Compound & Space group & Case & Functional & Remark & Result \\
\hline
diamond (C) & - & Na$_\text{i}$ center, -1 charge state, 1 × 10²⁰ defects per cm³, excluding phonon scattering by free carriers & PBEsol (partly with r2SCAN force constants) + T-matrix and Boltzmann transport & the same calculation in r2SCAN missed its lab check on dopants that give free carriers; from a small supercell, whose images affect the defect strongly & κ$_{L}$ (300 K, massless defect, IFC perturbation only) 537 W/mK \\
4H-SiC & P6$_{3}$mc, #186 & As$_\text{i}$ center, 4H phase, 1 × 10^20 cm^-3 of defects with charge +5, ignoring scattering by free carriers, mean over crystal directions & PBEsol (partly with r2SCAN force constants) + T-matrix and Boltzmann transport & the same calculation in r2SCAN missed its lab check on dopants that give free carriers; the defect's scattering is probably a little low; from a small supercell, whose images affect the defect strongly & phonon thermal conductivity degradation (T = 300 K) 63 %; increase in thermal resistivity at room temperature 4.0 m K/kW \\
gas-phase Ir(1,5-cod)Cp + CH$_{3}$OH ⟶ Ir(CH$_{3}$O)(1,5-cod) + CpH & - & cod: 1,5-cyclooctadiene & ωB97X-D3(BJ) & - & entropy of the singlet transition state relative to the separated reactants at 298 K and 1 bar -178.0 J/(mol K); ZPE correction to the singlet barrier height measured from the isolated reactants -6.6 kJ mol⁻¹ \\
reaction Ru(CH2CHCH2)2(cod)* + O* → Ru(CH2CHCH2)(CH2CCH2)(cod)* + OH* on Ru(0001) precovered with 7.5 O per nm² & - & 1.59 nm² cell, cod: 1,5-cyclooctadiene & rev-vdW-DF2 & - & carbon-hydrogen distance in the activated complex (bond being broken) 1.58 angstrom; forming H-O bond distance at the TS 1.11 angstrom; imaginary frequency of the transition state (magnitude, rigid slab) 594 cm^-1; q$_{Bader}$(ads) at the TS -0.40 e; ZPE difference between transition state and initial state -0.17 eV \\
HfB2 & P6/mmm & Ni migration by the interstitial mechanism & RPBE on r2SCAN geometries & not checked against measurements; may not be converged with the cell's size & solution energy at the highest saddle point, relative to bulk Ni 8.01 eV \\
otherwise bare Si(001)-(2×1) strained −1.5% in plane & - & reaction SiH2Cl* → SiHCl* + H* (decomposition of an adsorbed fragment; the group's H moves to a surface Si atom that is three or more bonds from its site, and its Si atom bonds to a surface Si atom that is two bonds from its site) at the two atoms of one dimer (Si-SiH2Cl and Si-Cl), 2.29 nm² supercell & transition-state theory on rev-vdW-DF2//r2SCAN+rVV10 & r2SCAN+rVV10 missed its lab check on barriers; a bare dimer is flat rather than buckled in some state; a spin crossing wasn't calculated; the reference surface relaxed to a lower form & log₁₀ of the first-order rate constant for barrier crossing at 400 °C, in s⁻¹ 5.2; log₁₀ of the first-order rate constant for barrier crossing at 600 °C, in s⁻¹ 6.9; log₁₀ of the first-order rate constant for barrier crossing at 800 °C, in s⁻¹ 8.0; log₁₀ of the first-order rate constant for barrier crossing at 1000 °C, in s⁻¹ 8.8 \\
cubic Y$_{2}$O$_{3}$ & Ia$\bar{3}$, #206 & Al$_\text{Y}$–N$_\text{O}$, charge +2, spin 1/2, on the Y site with 6 O at a mean 2.28 Å, about C1 symmetry, nucleus: Al with 3 O at 1.78 to 1.81 Å and 1 N at 1.92 Å, part of the defect, 1.92 Å from the atom with the most spin & DD-PBE0 on HSE06 geometries & the isotropic part lacks core polarization & a$_{iso}$(²⁷Al) -27.3 MHz; ²⁷Al dipolar hyperfine coupling b (A$_{∥}$ = a$_{iso}$ + 2b) -0.59 MHz \\
O/W(110) at a coverage of 10.6 atoms/nm² & - & recoil ejection of O from the surface, outermost surface O, 3-fold coordinated to W, kicked straight out along the normal, lateral cell area 0.85 nm², 0 K & RPBE on r2SCAN geometries & the same calculation in r2SCAN missed its lab check on differences between elements' cohesive energies & energy cost of removing a neutral oxygen atom with all atomic positions fixed 6.56 eV \\
zircon-type ZrSiO$_{4}$ & - & Al$_\text{Si}$–H$_\text{i}$, charge -1, spin 1/2, about C1 symmetry, nucleus: Zr with 8 O at 2.17 to 2.34 Å and 1 H at 2.49 Å, with the most spin & HSE & hardly checked against measurements for such a metal; this charge is never the stable one; much of the isotropic part may be the PAW potential's error; the isotropic part is numerically unsure by about 3 MHz; the orbital term is left out, and may be large; the isotropic part lacks core polarization & smallest-magnitude principal value of the ⁹¹Zr hyperfine tensor 123 MHz; ⁹¹Zr hyperfine interaction tensor eigenvalue of second-largest magnitude 138 MHz; A(⁹¹Zr) principal value (largest in magnitude) 211 MHz \\
rutile SnO$_{2}$ & P4$_{2}$/mnm, #136 & Zn$_\text{Sn}$ center, charge +1, spin 3/2, about Cs symmetry, nucleus: Zn with 3 O at 1.94 to 1.95 Å, part of the defect, 2.36 Å from the atom with the most spin & HSE & a lower, rearranged state exists; the isotropic part lacks core polarization & ⁶⁷Zn principal hyperfine coupling constant (smallest in magnitude) -4.68 MHz; middle ⁶⁷Zn A-tensor principal value (ordered by magnitude) -5.22 MHz; zinc-67 hyperfine interaction along the principal axis of strongest coupling -5.73 MHz \\
β-Si$_{3}$N$_{4}$ & - & C$_\text{Si}$–Hf$_\text{Si}$, charge -1, spin 1/2, about Cs symmetry, nucleus: Si with 4 N at 1.69 to 1.73 Å, 2.68 Å from the atom with the most spin & HSE & the isotropic part lacks core polarization & ²⁹Si A-tensor principal component of least magnitude -89.0 MHz; ²⁹Si A-tensor principal component of second-largest magnitude -89.1 MHz; silicon-29 hyperfine interaction along the principal axis of strongest coupling -106 MHz \\
amorphous Ga-Zn oxide (Ga:Zn = 1:5) & - & O atom (bonded to 4 Zn; 3.71 Å from the defect) at an O vacancy holding two H (charge +2; as one H on metal and a hydroxyl; the missing O was bonded to 1 Ga and 3 Zn; nearest metals Ga at 1.7 Å, Zn at 2.1 Å, Zn at 2.1 Å, Zn at 2.3 Å and Zn at 3.4 Å) & HSE06 on r2SCAN geometries & such values missed their lab check; a learned potential made the glass; the sign means little, as η is near 1 & ¹⁷O quadrupole coupling constant (C_Q) -2.05 MHz \\
wurtzite AlN & P63mc & Li on Al's site next to Ti on Al's site, charge +1, spin 1, about C1 symmetry, nucleus: Al with 4 N at 1.87 to 1.90 Å, 3.18 Å from the atom with the most spin & HSE & the ground state is unsure; the isotropic part lacks core polarization & smallest-magnitude principal value of the ²⁷Al hyperfine tensor -12.4 MHz; intermediate-magnitude principal component of A(²⁷Al) -13.9 MHz; largest-magnitude principal value of the ²⁷Al hyperfine tensor -14.2 MHz \\
TiSi$_{2}$ & Cmcm, #63 & I diffusing interstitially, kick-out configuration with I in place of Si at the energy minimum, transport along the fastest axis [001] & r2SCAN+rVV10 + harmonic transition-state theory on rescaled r2SCAN geometries and vibrations & not checked against measurements; the lowest interstitial has a host atom off its site, which may take a high barrier to reach; the small cell strains the interstitial, raising its energy; the small cell strains the saddle, raising its energy; a lower path may have been missed; most of the impurity would be trapped at vacancies, so a measured diffusivity would be lower; reaching this path from the most stable site may cost more & log10 of the diffusion coefficient in m²/s at 100 °C -39.1; log10 of the diffusion coefficient in m²/s at 400 °C -24.8; log10 of the diffusion coefficient in m²/s at 800 °C -18.1; diffusion E$_{a}$ (local Arrhenius slope, 400 °C) 2.39 eV; base-10 logarithm of the Arrhenius prefactor for diffusion in m²/s at 400 °C -6.9 \\
hydroxylated monoclinic HfO2(-111), with 2.3 terminal OH, 2.3 bridging OH and 2.3 H2O per nm² & - & surface Hf atom (bonded to 6 O, and to Cl of the adsorbate; 1.9 Å below the adsorbate-free surface's top heavy atom; one of 2 alike) beside reacted SiCl4 (split into Cl3Si (on Hf and O) and Cl (with no bond to the surface)), coverage 0.76 per nm² & r2SCAN ΔSCF on r2SCAN+rVV10 geometries & its lab check passed, but had no case like this; its calibration, in a metal, may not carry over; other products may be lower; less sure for a transition metal in a compound & Hf 4f7/2 binding energy (referenced to the vacuum level of the adsorbate-free surface, calibrated to one measured line) 21.11 eV \\
amorphous oxide with a metal composition of In:Ga:Zn = 3:2:1 & - & O atom (bonded to 2 In and 1 Zn; 3.11 Å from the defect) at an O vacancy with two H 2.1 and 4.1 Å away (charge +2; as one H on metal and a hydroxyl; the missing O was bonded to 1 In and 2 Ga; the metals nearest to the vacant site are Ga at 2.4 Å, In at 2.5 Å, Ga at 2.6 Å, In at 3.2 Å and In at 3.3 Å) & HSE06 on r2SCAN geometries & such values missed their lab check; a learned potential made the glass & ¹⁷O quadrupole coupling constant (C_Q) 5.43 MHz \\